Calculated properties

HISS gives the hydrogen interstitial in α-quartz silica (net spin 0 μB at charge +1 and 1 μB at charge 0) (remark: one charge is never the lowest (negative U); such values missed their lab check) an E$_{rel}$ (q = +1, from the q = 0 geometry) of 5.78 eV.

RPBE//r²SCAN+rVV10 predicts that the reaction Hf(acac)3* + F* → Hf vacancy + HfF(acac)3(g) at a top Hf atom (originally bonded to 6 F) on HfF$_4$ (amorphous) (1.39 nm² cell) (remark: not checked against measurements; a state may be metastable; crowded by its periodic images; includes a rearrangement of the surface; one site of one small amorphous model) has an E$_{des}$(etch product) of -0.93 eV.

r²SCAN ΔSCF on r²SCAN+rVV10 geometries gives an N atom (bonded to 2 C and Ta, and to Ga of the surface) of intact adsorbed Ta(NMe2)5 on bare amorphous InGaZnO4 (coverage 0.86 per nm²) (remark: its lab check passed, but had no case like this; one small patch, and a learned potential made the glass; partly dissociated, with a bond stretched by over 18%; at best metastable, as a reacted form is lower; a bond of the surface opens) a N 1s binding energy (referenced to the vacuum level of the adsorbate-free surface, calibrated to one measured line) of 404.20 eV.

HSE06-D3(BJ)//r²SCAN+rVV10 predicts that the reaction O-H* + SiMe3(NMe2) → O-SiMe3* + HNMe2 (first ligand exchange) on hydroxylated monoclinic HfO2(-111), with 2.3 terminal OH, 2.3 bridging OH and 2.3 H2O per nm² (1.31 nm² cell) (remark: r2SCAN+rVV10 missed its lab check on barriers; a higher saddle may lie on the way; a lower path may exist; the by-product is still bonded) has a ΔE‡_rev (adsorbed products → TS) of 0.13 eV.

transition-state theory on optB88-vdW//r²SCAN+rVV10 predicts that the reaction MoO2Cl2 → MoO2Cl* + Cl* at a full inhibitor layer of phenol (bound by phenol → C6H5O* + ½ H2; 2.6 per nm²) on Mo (110), bare (1.54 nm² cell, gas at 10 Pa) (remark: not checked against measurements; from a constrained structure, not a true saddle; the product can fall back, so it assumes a further step that takes 1 s; with estimated vibrations) has a log10(r$_{net}$ / s⁻¹) per site at 250 °C, competing reactions neglected of -13.2, a log10(r$_{net}$ / s⁻¹) per site at 400 °C, competing reactions neglected of -13.5 and a log10(r$_{net}$ / s⁻¹) per site at 550 °C, competing reactions neglected of -13.6.

r²SCAN+rVV10 on rescaled r²SCAN geometries predicts that H migration by the interstitial mechanism in Ru in P63/mmc (remark: the same calculation in r2SCAN missed its lab check on activation energies) has an activation barrier for 3D migration neglecting zero-point vibrational energy of 0.70 eV and a 3D diffusion barrier with r2SCAN zero-point correction of 0.74 eV.

transition-state theory on r²SCAN+rVV10 predicts that the reaction O-[C4H12NSi]* + HfCl4 → O-HfCl3* + [C4H12NSi]Cl* at a full inhibitor layer of (dimethylamino)trimethylsilane (bound by SiMe3(NMe2) → SiC4H12N* + CH3*; 0.9 per nm²) on amorphous Al$_2$O$_3$ with no terminating surface groups (1.11 nm² cell, gas at 10 Pa) (remark: not checked against measurements; from a constrained structure, not a true saddle; one patch of a glass that a learned potential made; with estimated vibrations) has a log10 A (s⁻¹), reaction from the adsorbed state, 250 °C of 13.1 and a log10(k/s⁻¹) from the adsorbed state at 250 °C of -10.7.

DFT-r2SCAN predicts that Gd–Ti co-doped polar o-phase ZrO$_2$ (Pca2_1) with Gd on 6.25% and Ti on 3.12% of cation sites, compensated by vacancies on 1.56% of O sites (stress-free, one quasi-random Zr29Gd2TiO63 cell, uniform polarization reversal with the polar and spacer layers swapping roles) (remark: the same calculation in r2SCAN+rVV10 missed its lab check; real films switch at far lower fields) has a forward-switching intrinsic E$_c$, from the steepest gradient of the energy–polarization path of 6.5 MV/cm and an intrinsic coercive field from max. dE/dP along the path, backward switching of 5.3 MV/cm.

HSE06 on r²SCAN geometries gives an In atom (bonded to 6 O; 3.81 Å from the defect) at an O vacancy holding two H (charge +2; as one H on metal and a hydroxyl; the missing O was bonded to 1 In, 1 Ga and 1 Zn; nearest metals Ga at 1.8 Å, Zn at 2.1 Å, In at 2.1 Å, Ga at 3.0 Å and Zn at 3.6 Å) in a-InGaZnO (In:Ga:Zn = 2:1:1) (remark: such values missed their lab check, which had only other elements; a learned potential made the glass; includes a lasting rearrangement of the glass; the sign means little, as η is near 1) a ¹¹⁵In nuclear quadrupole coupling constant (C_Q) of 94 MHz.

ωB97M-V//PBE0-D3(BJ) gives the gas-phase reaction CrO2(OtBu)2 → CrO2(OH)(OtBu) + Me2C=CH2 (remark: not checked against measurements) a ΔH$_{rxn}$ at 298 K of 80.1 kJ mol⁻¹, a reaction Gibbs energy, Δ$_r$G, at T = 298 K and p = 1 bar of 22 kJ mol⁻¹, a reaction Gibbs energy, Δ$_r$G, at T = 500 K and p = 1 bar of -19 kJ mol⁻¹ and a reaction Gibbs energy, Δ$_r$G, at T = 700 K and p = 1 bar of -60 kJ mol⁻¹.

one-shot HSE06 on r²SCAN+rVV10 orbitals and geometries predicts that a free-standing (111) film of 5 cation layers cut from polar orthorhombic (Pca21) ZrO2 (polar axis c, with 3 HCl taken up on each face per 46 Å² cell) (remark: not checked against measurements; it may have no barrier to the lower form; sensitive to the arrangement of H; only metastable) has an IP − IP_bare (each from the bulk valence band edge and averaged over both faces) of 0.65 eV.

PBEsol on HSE06 geometries predicts that the carbon interstitial next to a substitutional boron impurity in silicon-I (charge 0, spin 1/2, about C2v symmetry) has a net spin magnetization summed over all B sites of 0.02 electrons, a net spin magnetization summed over all C sites of 0.41 electrons and a net spin magnetization summed over all Si sites of 0.57 electrons.

rev-vdW-DF2//r²SCAN+rVV10 gives the reaction SiH2* → SiH* + H* (decomposition of an adsorbed fragment; the group's H moves to a surface Ge atom that is two bonds from its site) bridging the two atoms of one dimer (Ge and Ge) on Ge-terminated Si(001)-(2×1), clean apart from the reaction site, with Ge as the top atomic layer (2.36 nm² cell) (remark: r2SCAN+rVV10 missed its lab check on barriers; the path was followed in a higher electronic state) an activation barrier of 1.27 eV and a ΔE‡_rev of 0.62 eV.

LC-ωPBE-D3(BJ)/SMD//B3LYP-D4 with no outer waters and a literature proton hydration energy predicts that the aqueous equilibrium [Ti(OH)4(H2O)2] + HSO3⁻ + H⁺ ⇌ [Ti(SO3)(OH)2(H2O)2] + 2 H2O (ligand, in any protonation state: sulfite) (remark: not checked against measurements, and ωB97M-V/SMD's mean absolute error on binding constants is 8.1 log units) has a log10(K$_{eq}$) at T = 25 °C of 12.4.

a collision-limit estimate on CCSD(T)//PBE0-D3(BJ) predicts that the gas-phase reaction [GaH2Et]2 → 2 GaH2Et (remark: not checked against measurements) has a maximum possible log10 k∞ at 200 °C, k∞ in s⁻¹ of 7.6, a maximum possible log10 k∞ at 300 °C, k∞ in s⁻¹ of 9.8 and a maximum possible log10 k∞ at 400 °C, k∞ in s⁻¹ of 11.3.